DFT results

rhombohedral MnTa$_4$ in R-3m / r2SCAN / formation energy: 0.1 eV per atom
tetragonal AgGaV$_2$Zn$_4$ in P4/mmm / r2SCAN+rVV10 / formation energy: -0.1 eV per atom
trigonal Ag$_3$GaO$_5$Sn in P31m / r2SCAN+rVV10 / formation energy: -1.2 eV per atom
monoclinic In$_2$N$_4$W in P2$_1$/c / r2SCAN / formation energy: -0.2 eV per atom